First-principles data

[PBEsol on HSE06 geometries] hexagonal BN, C–N defect pair (C_B–N_B), at the measured lattice, charge 0, spin 1/2, about C1 symmetry, nucleus: B with 3 N at 1.43 to 1.44 Å, 2.42 Å from the atom with the most spin, the higher in isotropic coupling's size of 2 such: isotropic hyperfine parameter a for ¹¹B = 15.8 MHz, ¹¹B anisotropic hyperfine constant b (A∥ = a + 2b) = 2.59 MHz, ¹¹B nuclear quadrupole coupling eQV_zz/h = 3.32 MHz, integrated spin magnetization in the atom's Voronoi volume = 0.018 electrons